First-principles data

When the gas-phase ion-pair formation e⁻ + (CF3)2CO → CF3CO⁺ + CF3⁻ + e⁻ (parent molecule: hexafluoroacetone) is calculated with CCSD(T)//ωB97X-D3(BJ) (remark: not checked against measurements), the thermochemical threshold energy at 0 K is 10.32 eV.
We ran r2SCAN-D4//ωB97X-D3(BJ) on dissociative electron attachment to gas-phase RuOF yielding O⁻ and RuF (remark: not checked against measurements; a ground state's spin is unsure) and found that its thermochemical threshold energy at 0 K is 3.87 eV.
When the gas-phase ion-pair formation e⁻ + Ta(NtBu)(OH)3 → Ta(NtBu)(OH)2⁺ + OH⁻ + e⁻ is calculated with r2SCAN-D4//ωB97X-D3(BJ) (remark: not checked against measurements), the thermochemical threshold energy at 0 K is 10.60 eV.
When the dissociative attachment process e + TiF3Cl → Cl + TiF3⁻ in the gas phase is calculated with PBE0-D3(BJ)//ωB97X-D3(BJ) (remark: not checked against measurements), the thermochemical threshold energy at 0 K is 3.12 eV.
When the gas-phase electron-impact dissociative ionization e + WO2I → WO2⁺ + I + 2e is calculated with B2GP-PLYP-D3(BJ)//ωB97X-D3(BJ) (remark: not checked against measurements), the thermochemical threshold energy at 0 K is 12.21 eV.
We ran ωB97M-V//ωB97X-D3(BJ) on the gas-phase dissociative ionization e⁻ + Al(vinyl)Cl2 → Al(vinyl)Cl + Cl⁺ + 2 e⁻ (remark: not checked against measurements) and found that its thermochemical threshold energy at 0 K is 18.19 eV.
We ran PBE0-D3(BJ)//ωB97X-D3(BJ) on the gas-phase dissociative electron attachment e⁻ + c-C4F6 → C4F5 (SMILES F[C]1C(F)=C(F)C1(F)F) + F⁻ (parent molecule: hexafluorocyclobutene) (remark: not checked against measurements) and found that its thermochemical threshold energy at 0 K is 1.57 eV.
We ran PBE0-D3(BJ)//ωB97X-D3(BJ) on the appearance of F⁺ from gaseous CF2I under electron impact (co-products: CFI + 2 e⁻) (remark: not checked against measurements) and found that its thermochemical threshold energy at 0 K is 21.74 eV.
We ran PBE0-D3(BJ)//ωB97X-D3(BJ) on the gas-phase dipolar dissociation e⁻ + [CuCl]2 → CuCl⁺ + CuCl⁻ + e⁻ (remark: not checked against measurements) and found that its thermochemical threshold energy at 0 K is 10.75 eV.
When the gas-phase ion-pair formation e⁻ + BCl2(OtBu) → BCl(OtBu)⁺ + Cl⁻ + e⁻ is calculated with B2GP-PLYP-D3(BJ)//ωB97X-D3(BJ) (remark: not checked against measurements), the thermochemical threshold energy at 0 K is 7.48 eV.
When dissociative ionization of gaseous HfCl2(OH)2 by electron impact to give HfCl2(OH) + OH⁺ + 2 e⁻ is calculated with ωB97M-V//ωB97X-D3(BJ) (remark: not checked against measurements), the thermochemical threshold energy at 0 K is 18.72 eV.
When the gas-phase dissociative ionization e⁻ + Si(nPr)F3 → SiF3 + nPr⁺ (rearranged) + 2 e⁻ is calculated with B2GP-PLYP-D3(BJ)//ωB97X-D3(BJ) (remark: not checked against measurements), the thermochemical threshold energy at 0 K is 11.31 eV.
When the appearance of Br⁺ from gaseous SbH2Br under electron impact (co-products: SbH2 + 2 e⁻) is calculated with B2GP-PLYP-D3(BJ)//ωB97X-D3(BJ) (remark: not checked against measurements), the thermochemical threshold energy at 0 K is 14.34 eV.
When the appearance of Cl⁺ from gaseous ZrCl2Br under electron impact (co-products: ZrClBr + 2 e⁻) is calculated with r2SCAN-D4//ωB97X-D3(BJ) (remark: not checked against measurements), the thermochemical threshold energy at 0 K is 18.31 eV.
We ran CCSD(T)//ωB97X-D3(BJ) on the gas-phase dissociative electron attachment e⁻ + AlMeCl2 → AlCl2⁻ + CH3 (remark: not checked against measurements) and found that its thermochemical threshold energy at 0 K is 1.23 eV.
When the gas-phase dissociative ionization e⁻ + GeHCl2 → GeHCl + Cl⁺ + 2 e⁻ is calculated with ωB97M-V//ωB97X-D3(BJ) (remark: not checked against measurements), the thermochemical threshold energy at 0 K is 15.52 eV.